Simulation summary

Crystal	Symmetry	Case	Functional	Remark	Result
Al	Fm-3m	Ir randomly substituted for Al, concentration of 2.9 per 100 host sites	LDA on PBEsol geometries	-	density of states at the Fermi level 0.39 states/(eV atom)
HfSiO4	I41/amd	Mn on Hf's site, charge +1, spin 2, about Cs symmetry, nucleus: Mn with 6 O at 1.89 to 2.10 Å, part of the defect and with the most spin	PBEsol on HSE06 geometries	the ground state is unsure	spin density integrated over the atom's Voronoi cell 2.813 electrons
alpha-quartz SiO<sub>2</sub>	-	Sn dopant on a Si site adjacent to a Si-site vacancy, M<sub>tot</sub> = 1 μ_B at q = -1, M<sub>tot</sub> = 0 μ_B at q = -2, metastable state at q = -2	DD-r2SCAN	the same atoms are lower as another defect; it has rearranged away from the named sites; such values missed their lab check	Franck–Condon relaxation energy in charge state -1 after a vertical transition from charge state -2 1.97 eV; Franck–Condon relaxation energy in charge state -2 after a vertical transition from charge state -1 1.76 eV
2-atom Sn cluster on TiN(111) terminated by a complete F layer at the positions of the next N layer	-	most stable flat-lying geometry	r2SCAN+rVV10	an idealized termination	minimum intra-cluster Sn-Sn bond length 2.76 Å; closest contact with a surface F atom 3.13 Å; sum of the Bader charges of the cluster atoms 0.12 e; cluster-projected net spin moment, Hirshfeld scheme 1.8 Bohr magnetons; adhesion energy relative to the free cluster frozen in its supported geometry (positive = bound) 0.32 eV
hydroxylated (-111) surface of monoclinic HfO<sub>2</sub> with 2.3 terminal OH/nm² and 2.3 bridging OH/nm²	-	band of the antisymmetric Hf-O stretch of O bonded to three Hf and Mo (mixed with the antisymmetric Mo-F stretch of F bonded to Hf and Mo; the lower in wavenumber of 2 such; one mode per cell) at the reacting site after the step O-H* + MoF6 → O-MoF5* + HF, cell area 1.3 nm²	PBEsol	such values missed their lab check in r2SCAN+rVV10; other bonds also changed, which the equation doesn't show; the product may have lower forms; less sure, as it couples to atoms that were held	harmonic frequency 407 1/cm
TiSi	Pnma	Al diffusing by the vacancy mechanism, substituting for Si, with an Si vacancy partner, cell setting b < c < a	RPBE on r2SCAN geometries	not checked against measurements	E<sub>b</sub>(solute–vacancy), with E<sub>b</sub> > 0 for attraction -0.02 eV
solid Fe3(CO)9S2	-	molecular crystal, space group P-1, 2 formula units per primitive cell	r2SCAN-D4//rev-vdW-DF2	the same calculation in rev-vdW-DF2 missed its lab check on differences between like compounds	E<sub>sub</sub> (no ZPE or thermal corrections) 109.2 kJ mol⁻¹; enthalpy change on sublimation at 298 K 104.5 kJ mol⁻¹; D4 vdW part of the vibrationless sublimation energy 72.7 kJ mol⁻¹
single Ru adatom on Ta(110) with Bi in a quarter of its top layer	-	-	PBEsol	not checked against measurements; the adatom is metastable, as it's lower once it enters or rearranges the surface; it may sink or react before it hops; probably depends on the cell's size; the added element's arrangement is assumed	exchange-mechanism migration barrier of the adatom at the surface 0.499 eV
2H-AlN	-	Ca dopant on an Al site adjacent to a Li dopant on an Al site, charge 0, spin 1/2, about C1 symmetry, nucleus: Li with 4 N at 1.87 to 2.04 Å, part of the defect, 2.04 Å from the atom with the most spin	HSE06	the sign means little, as η is near 1	⁷Li quadrupolar coupling constant C<sub>Q</sub> 0.41 MHz; nuclear quadrupole coupling asymmetry η 0.90
the aqueous cleavage of the B-O bond of [BF3-OSiH3]⁻ (a cluster model of borosilicate glass) by water	-	3 further explicit waters, in pure water, direct path with no adduct	ωB97M-V/SMD//B3LYP-D4	this method missed its lab check	free energy of activation ΔG<sub>act</sub> (25 °C, max. rise from reactants or any prior minimum) 158.0 kJ mol⁻¹; log10 of the Eyring rate constant per bond (s⁻¹) in pure water at 25 °C -14.9
4H-SiC	-	interstitial C adjacent to an interstitial H atom, μ<sub>tot</sub>(q = +1) = 0 μB, μ<sub>tot</sub>(q = 0) = 1 μB	r2SCAN + one-dimensional multiphonon theory with HSE06 coupling	from an extrapolated curve; other routes probably dominate; such values missed their lab check badly, and real capture can be far faster	direct NMP electron capture cross section, 300 K, charge state +1 9.1e-20 cm²
alpha-Al2O3	R-3c	interstitial Al, net spin 0 μB at charge +3 and 1 μB at charge +2	HSE06	one charge is never the lowest (negative U)	mass-weighted structural difference ΔQ = (Σ m<sub>i</sub> ΔR_i²)^½ between charge states +3 and +2 2.76 amu^½ Å; maximum ionic displacement between the +3 and +2 charge states 0.29 Å